DFT results

Task: estimate the HSE06 result for CaZn2O3 in Immm (pressurized to 10 GPa).
Answer: volume 11 Å³ per atom